First-principles data

At the r2SCAN level, Mn5Co6Ga in Cmmm, #65 shows a volume of 11 Å³ per atom. At the r2SCAN level, LuMoO4 in I41/a shows a volume of 12 Å³ per atom.